* InGaZnO4 (amorphous, low density, 4.75 g/cm³), O atom (bonded to 2 In and 2 Zn; 3.22 Å from the defect) at interstitial H (charge -1; as a hydroxyl; nearest metals Zn at 2.5 Å, In at 2.6 Å, Zn at 2.6 Å, In at 3.0 Å and Zn at 3.0 Å): HSE06 on r2SCAN geometries (remark: such values missed their lab check; a learned potential made the glass; it may ionize in a larger cell; metals trap two of the electrons, and in HSE06 such forms are almost never as stable as charge +1) ¹⁷O NMR quadrupolar coupling parameter C_Q 2.29 MHz